DFT results

## diamond (C), complex of substitutional Be and substitutional Mg, charge 0, spin 1, about C3v symmetry, nucleus: Be with 6 C at 1.63 to 1.89 Å and 1 Mg at 1.90 Å, part of the defect, 3.47 Å from the atom with the most spin
DD-PBE0 on HSE06 geometries results
isotropic ⁹Be hyperfine coupling a: 0.55 MHz
axial ⁹Be hyperfine coupling b (A∥ = a + 2b): -0.11 MHz
quadrupole coupling eQVzz/h of ⁹Be: 1.89 MHz
net spin on the atom (in its Voronoi cell): 0.005 electrons